## otherwise Cl-passivated Si(001)-2×1 surface, reaction Si2H6(g) → SiH3* + SiH3* (dissociative adsorption) at the two atoms of one dimer (bare Si and bare Si), 2.36 nm² slab cell
HSE06-D3(BJ)//r2SCAN+rVV10 with a CCSD(T) cluster correction results
remark: not checked against measurements
adsorption energy before reaction (negative if bound): -0.67 eV
reaction energy (from the separated reactants to the product): -2.77 eV

## α-quartz SiO₂(0001) with 9.7 Q2 silanols (OH groups) per nm², etch step (*O)2Si(OH)2 + HF(g) → (*O)2SiF(OH) + H2O(g) (HF replacing OH, with a neighbouring group of the surface as the proton's relay), lateral cell area of 1.44 nm²
ωB97M-V//r2SCAN+rVV10 with a CCSD(T) cluster correction results
remark: not checked against measurements
adsorption energy before reaction (negative if bound): -0.44 eV
reaction energy (from the separated reactants to the separated products): -0.10 eV
reaction energy (from the separated reactants to the adsorbed products, before desorption): -0.45 eV
desorption energy of the gaseous product: 0.35 eV